Calculated properties

* sinoite (disilicon dinitride oxide), carbon-on-nitrogen substitution next to a phosphorus-on-silicon substitution, charge -1, spin 1/2, about C1 symmetry, nucleus: Si with 1 O at 1.63 Å and 3 N at 1.71 to 1.74 Å, 3.0 Å from the atom with the most spin: PBEsol on HSE06 geometries (remark: this charge is never the stable one; the isotropic part lacks core polarization) ²⁹Si Fermi contact term -30.7 MHz, ²⁹Si anisotropic HFCC A_aniso (A∥ = A_iso + 2A_aniso) -2.06 MHz
* P21/c ZrO2 with 12.5% of the cations replaced by Tb, charge-balanced by O vacancies at 3.12% site concentration, no applied stress, one SQS realization with cell contents Zr28Tb4O62: r2SCAN+rVV10 ECN(Tb) 6.7, average first-shell bond length of Tb 2.301 Å, ECN(Zr) 6.5, average first-shell bond length of Zr 2.136 Å, ECN(O) 3.4, average first-shell bond length of O 2.150 Å
* thermal ALD, film: Al3Sc, starting surface: Al3Sc(111), mixed Al/Sc termination, pulse sequence: ScCl3, AlH(CH3)2, doses: 10 Pa for 2 s then 100 Pa for 10 s, with 5 s purges: a mean-field microkinetic model on optB88-vdW//rev-vdW-DF2 (worse than guessing on published processes) (remark: this model missed its lab check; saturation is unsure, as dense layers rebuild the surface; the cycles deposit an excess of the co-reactant's metal, with solid C favoured; the co-reactant alone keeps depositing its own metal; not yet steady) net Al GPC at 400 °C 35 atoms/nm², net Sc GPC at 400 °C 0.00 atoms/nm²
* V_O with 2 added H near the a-HfO2/a-Al2O3 interface, 0.1 Å into the a-Al2O3 from interface 1: HISS (remark: one site in one model; a lower structure may be missing; the passivant doesn't stay bonded at the defect; includes a wider rearrangement of the stack; not checked against measurements) binding energy against dissociation into 2 free H atoms (positive = bound), at EF = EV of amorphous HfO2 11.81 eV, passivation energy gain relative to 2 free H atoms (positive = bound), for a midgap Fermi level in a-HfO2 5.46 eV